With r2SCAN+rVV10, we obtain for a single Mn adatom on Au(111) under 1.5% of biaxial compression a distance to the nearest Au atom (at its lowest site) of 2.58 Å, a height above the clean surface's outermost atom (at its lowest site) of 1.97 Å, a Bader charge (at its lowest site) of 0.85 e, a magnitude of its Hirshfeld spin moment (at its lowest site) of 4.89 μB and an energy in the hcp hollow less that in the fcc hollow of 0.014 eV.